Calculated properties

| crystal | case | functional | remark | desorption energy of the gaseous product [eV] |
|---|---|---|---|---|
| amorphous Si3N4 with 4.3 NH2 and 4.3 NH per nm² | etch step (*N)2SiF2 + HF(g) + H2O(g) → (*N)SiF3 + *NH + H2O(g) (HF breaking the Si-N back bond, with H2O as the proton's relay; once the site has reacted with 1 HF), at the Si that starts bonded to F at 1.59, F at 1.60, N at 1.71 and N at 1.73 Å, whose 1.71 Å bond breaks, 1.16 nm² cell | rev-vdW-DF2//r2SCAN+rVV10 | not checked against measurements; a better way to the gas may need less; its edge-sharing tetrahedra may be unusually reactive; one patch of a glass that a learned potential made; one site of one small amorphous model; the surface is metastable, as it has a lower form | 0.42 |
| amorphous SiO2 with 2.1 OSiMe3 and 2.1 OH per nm² | etch step (*O)3Si(OH) + HF(g) + H2O(g) → (*O)2SiF(OH) + *OH + H2O(g) (HF breaking the Si-O back bond, with H2O as the proton's relay), at the Si that starts bonded to O at 1.60, O at 1.61, O at 1.62 and O at 1.65 Å, whose 1.61 Å bond breaks, 1.45 nm² cell | rev-vdW-DF2//r2SCAN+rVV10 | not checked against measurements; a better way to the gas may need less; one patch of a glass that a learned potential made; one site of one small amorphous model; the product is barely a minimum | 0.41 |